compound & case & functional & total spin population on the Cl atoms [electrons] & total spin population on the La atoms [electrons] & total spin population on the O atoms [electrons] & total spin population on the Zr atoms [electrons] \\
\hline
monoclinic O$_2$Zr & Cl$_\text{O}$–La$_\text{Zr}$ complex, charge -1, spin 1/2, on the O site with 3 Zr at a mean 2.09 Å, about C1 symmetry & DD-PBE0 on HSE06 geometries & 0.01 & 0.00 & 0.28 & 0.70 \\